- clean W(110), ordered monolayer of the carboxylic acid C13H10O2 (R-COOH → RCOO* + ½ H2, R = biphenyl-4-yl), 4.04 × 10¹⁴ molecules/cm², 2 per cell: r2SCAN+rVV10 on rev-vdW-DF2 geometries (remark: not checked against measurements) average reaction energy per adsorbate (uncoated surface and gas as reference, negative = favourable) -2.94 eV, substrate workfunction (WF) before SAM deposition 5.02 eV
- a-SiO₂ (4.1 OH/nm²), reaction O-H* + Ru(EtCp)(dmpd) → O-Ru(EtCp)* + Hdmpd (Ru(EtCp)(dmpd) = (2,4-dimethylpentadienyl)(ethylcyclopentadienyl)ruthenium) at a full inhibitor layer of acetic acid (bound by AcOH + OH* → C2H3O2* + H2O; 3.4 per nm²), in-plane cell area 1.45 nm², pressure of the gas 10 Pa: transition-state theory on rev-vdW-DF2//r2SCAN+rVV10 (remark: not checked against measurements; crowded by its periodic images; from a constrained structure, not a true saddle; one patch of a glass that a learned potential made; the slab has a lower form; with estimated vibrations) Arrhenius activation energy of the reaction from the adsorbed state at 250 °C 1.67 eV, log10 of the surface reaction rate constant relative to the adsorbed state, k in s⁻¹, T = 250 °C -2.8